DFT results

* CuZn2AlTe4 in #121: r²SCAN (remark: without LO-TO splitting) highest optical phonon frequency at Γ 303 cm^-1
* CdAlAsSe in #29: r²SCAN (remark: without LO-TO splitting) highest optical phonon frequency at Γ 361 cm^-1
* Er3Au3Sb4 in #220: r2SCAN+rVV10 enthalpy of formation -0.91 eV per atom
* PbZrO4 in #88: r2SCAN+rVV10 calculated Eg 2.05 eV